Calculated properties

4H-SiC, carbon self-interstitial neighboring a substitutional magnesium impurity at the silicon site, 4H polytype, charge -1, spin 1/2, on the quasi-cubic site of Si, about Cs symmetry, nucleus: Si with 5 C at 1.85 to 1.95 Å, 1.95 Å from the atom with the most spin
functional: r2SCAN on HSE06 geometries
remark: the isotropic part lacks core polarization
Fermi-contact hyperfine coupling a for silicon-29: 32.5 MHz
anisotropic HF interaction constant b for ²⁹Si (defined by A∥ = a + 2b): -2.45 MHz